{"formula": "reconstructed α-cristobalite SiO2(101) with NH2, after adsorbing 0.6 HF per nm²", "case": "reaction HF(g) → HF(surface, split or whole), periodic surface cell, 1.63 nm² in area", "xc": "r²SCAN+rVV10", "remark": "not checked against measurements; the surface is metastable, as it has a lower form", "mean differential reaction energy over the range from zero to this coverage [eV]": -1.19}
{"formula": "H-terminated Ge(111) (one H per top Ge atom) with 2.4 H per nm² replaced by F", "case": "reaction H(surface) + 1/2 F2(g) → F(surface) + 1/2 H2(g), periodic surface cell, 1.25 nm² in area", "xc": "RPBE//r²SCAN+rVV10", "remark": "r2SCAN+rVV10 missed its lab check on metals", "mean differential reaction energy over the range from zero to this coverage [eV]": -3.01}